First-principles data

PtAl2 in Fm-3m, N_i defect, another low site, N next to 4 Al, host Pt displaced off the lattice sites, 0.94 Å from the nearest ideal Pt site by PBEsol on rescaled r2SCAN geometries (remark: not checked against measurements; the lowest interstitial has a host atom off its site, which may take a high barrier to reach) => site energy relative to the r2SCAN minimum, N surrounded by 4 Al with displaced host Pt, ZPE-uncorrected 0.06 eV